Calculated properties

caesium hexafluorogermanate in Fm-3m, on the lattice of Cs2SiF6; r2SCAN meta-GGA; average distance from each atom to its closest neighbor: 2.113 Å; average nearest-neighbor distance at the 6-coordinate Ge site: 1.813 Å
InSc$_2$N$_3$ in I-4m2, on the lattice of InGa2N3; GGA-PBEsol; average distance from each atom to its closest neighbor: 2.006 Å; average nearest-neighbor distance at the 4-coordinate Sc site: 1.997 Å